Simulation summary

Crystal; Space group; Case; Functional; Remark; Result; experiment
w-AlN; -; point defect Ta_Al, charge state 0, 2 unpaired spins, defect concentration 1e20 cm⁻³, isotropic average; r²SCAN + T-matrix and Boltzmann transport; "this method missed its lab check; leaves out scattering by the defect's spin or reorientation"; "lattice thermal conductivity at 300 K with defect scattering from the mass difference only 122 W/mK; κ_lat at 300 K with the defect modeled as a pure force-constant perturbation 197 W/mK"; -
bare alpha-Al₂O₃ (0001); -; "surface O atom (bonded to 3 Al, and to Ti of the adsorbate; 0.1 Å below the adsorbate-free surface's top heavy atom; O-Al 1.82 to 2.07 Å, O-adsorbate Ti 1.96 Å; one of 2 alike) beside intact adsorbed TiCl4, 0.73 nm⁻² coverage"; PBEsol ΔSCF on r²SCAN+rVV10 geometries; "its lab check passed, but had no case like this; partly dissociated, with a bond stretched by over 18%"; "binding energy E_b of the oxygen 1s level with respect to the vacuum level of the surface without adsorbates (calibrated to one measured line) 536.46 eV; ΔBE(O 1s) vs. the substrate peak 1.00 eV"; -
amorphous InGaZnO4; -; "In atom (with a share of the trapped electrons; neighbours O at 2.07, 2.17 and 2.19 Å; nearest metal Ga at 2.66 Å; 1.62 Å from the defect) at an O vacancy (charge 0; the missing O was bonded to 1 In, 1 Ga and 1 Zn; nearest metals In at 1.6 Å, Ga at 1.7 Å, Zn at 2.2 Å, Zn at 3.0 Å and Ga at 3.6 Å)"; LAK ΔSCF on r²SCAN geometries; "not checked against measurements; a learned potential made the glass"; In 3d XPS binding energy shift vs. the mean over In atoms in the defect-free film 0.18 eV; -
N segregated to the Σ3 (111)[1-10] symmetric tilt GB in body-centred cubic Mo; -; solute coverage of 1.45 nm⁻²; PBEsol; the same calculation in r2SCAN missed its lab check; most negative segregation energy among the sites, from the most stable site in bulk Mo (negative = attractive) -2.42 eV; -
breakdown of Ti(CH₃)(NH)Cl₃ already adsorbed on N/Ti-terminated TiN(100) into Ti(NH)Cl₃* and CH₃*; -; -; harmonic transition-state theory on rev-vdW-DF2; this method missed its lab check on barriers; "200 °C forward rate constant, log10(k/s⁻¹) 2.1; 300 °C forward rate constant, log10(k/s⁻¹) 3.9; 400 °C forward rate constant, log10(k/s⁻¹) 5.1; log10 of the reverse rate coefficient in s⁻¹ per surface site at 300 °C, for unit coverages of the reacting species -0.6"; -
substrate-free ZrO₂ film with a thickness of 8 cation layers, cut parallel to the (101) plane of the polar Pca21 crystal; -; polar axis: c, cell: 1x2 (74 Å²), positive face: F⁻ added, negative face: F replaces O, 1 of each per cell; PBEsol on r²SCAN+rVV10 geometries; "not checked against measurements; includes the effect of the field from its faces' net charge"; "slab excess energy over the bulk crystal and isolated HF and H₂O at 0 K, divided by the combined area of both faces 1.275 J m-2; total energy referenced to the monoclinic (P21/c) bulk crystal and isolated HF and H₂O at T = 0 K 421.0 meV per cation; reaction energy per pair of surface charges added to the bare film, consuming HF and releasing H₂O (negative = favorable) -4.714 eV"; -
W; #229; Ag diffusing by the vacancy mechanism, on the W sublattice, in a pair with one W vacancy; PBEsol on r²SCAN geometries; the same calculation in r2SCAN missed its lab check on differences between solutes; "activation energy of diffusion with equilibrium vacancies 4.64 eV; diffusion activation energy at constant vacancy concentration 1.22 eV"; -
the gas-phase dissociation SiCpCl → SiCp + Cl; -; -; ωB97M-V//ωB97X-D3(BJ); not checked against measurements; dissociation energy at 0 K 4.62 eV; -
CsCl-type ScAl(110) with a thin melt-quenched TiN cap; -; layer atom density 44 per nm², sample mean (N = 2), simulation cell area 128 Å²; PBEsol + Boltzmann transport; "the same calculation in r2SCAN missed its lab check on pure metals; a learned potential made the layer; the bare face reconstructs in this cell; so thin a layer can crystallize, which makes the result depend on the cell"; "complement of the specularity parameter, 1 - p (0 for specular scattering) 0.515; thickness-normalized surface resistivity contribution, Δρ·t per surface, thick film, current-direction average 19.54 μΩ cm nm; (ρ − ρ_bulk)·d per surface of a thick film, current parallel to [001] 19.05 μΩ cm nm; (ρ − ρ_bulk)·d per surface of a thick film, current parallel to [1-10] 20.01 μΩ cm nm"; -
Cu₂LuSi₂; #139; -; r2SCAN; -; "a-axis length 3.886 Å; unit-cell parameter c 9.941 Å"; a = 3.907, c = 9.995 Å (ThCr2Si2 type, powder, 300 K, X-ray diffraction)
HfO₂; #29; Oᵢ-Oᵢ associate, minimum-energy configuration at every charge state; r2SCAN; not checked against measurements; "minimum principal component of the elastic dipole tensor for q = 0 (positive = expansive) 12.7 eV; intermediate eigenvalue of the elastic dipole tensor in charge state 0 (positive for lattice expansion) 13.4 eV; largest principal value of the elastic dipole tensor in charge state 0 (positive for lattice expansion) 26.7 eV"; -
β-Ga2O3 (C2/m) with Sn on 1.67% of the Ga sites (6.3×10²⁰ cm⁻³); -; periodic array of neutral dopants, site beside 6 O, at the undoped r2SCAN lattice, site symmetry m, no spin-orbit coupling; r2SCAN; the same calculation in HSE06 missed its lab check; "calculated band gap change of the undoped host at the same electron concentration in a jellium background -0.008 eV; absorption-edge blueshift for the pristine host with as many added electrons and a uniform compensating background 0.840 eV; electron optical mass in the jellium-doped pure host at equal carrier density 0.389 mₑ; unscreened ħω_p (undoped host, same electron count, jellium background) 1.50 eV"; -